Calculated properties

According to r2SCAN+rVV10, the reaction Ru(chd)(CO)3 → RuC9H8O3* (in which its C bonds to the surface's N; Ru(chd)(CO)3 = tricarbonyl(1,3-cyclohexadiene)ruthenium) on bare TaN(100) (cubic, distorted) (cell footprint 1.54 nm²) (remark: a structure isn't fully relaxed; the ideal slab's distortion is peculiar to this cell) has a C-N distance at the transition state (a bond that the reaction forms) of 2.02 Å and a lower bound on the transition state's imaginary frequency of 197 cm-1.